At the rVV10 level, an atomically thin sheet of TiSnPtSe₆ [P312] (4 ML) (remark: doubtful: the gap is so narrow that the bands may be inverted) shows an electron effective mass m* of 0.58 m0.